Calculated properties

The silicon-vacancy pair (SiZr–VO) in monoclinic zirconium dioxide (net charge 0, oxygen site of coordination number 3, defect symmetry C1) was studied in r²SCAN, where its mean distance from Si to 2 O neighbours (for the defect's Si) equals 1.709 Å and its net spin moment equals 0 μB.
Within RPBE at r²SCAN's lattice, the silicon-vacancy pair (SiGa–VGa) in monoclinic gallium(III) oxide (q = -2, 4-fold coordinated Ga site, Ci symmetry (nearly C2h)) is found to have a mean distance from Si to 2 O neighbours (for the defect's Si) of 1.766 Å.